DFT results

Compound & Case & Functional & Remark & Stable charge from the valence band maximum to the conduction band minimum of GaAs [e] \\
\hline
an O vacancy with added N near the interface of Al2O3 on Ga-terminated GaAs(001) & 0.1 Å into the amorphous Al2O3 from interface 1, the upper cation-terminated (001) face of GaAs against Al2O3 & TASK & one site in one model; shallow levels aren't counted & -1 \\